Simulation summary

SiOCH, modeled as methylated amorphous SiO2 with 2.8 Si-CH3 and 1.4 OH per nm², dimethylbis(methylcyclopentadienyl)hafnium adsorbed, cell footprint 1.45 nm²; ωB97M-V//r2SCAN+rVV10 (remark: not checked against measurements; one patch of a glass that a learned potential made; the slab may have a lower form); molecular E_ads, negative for exothermic adsorption -0.89 eV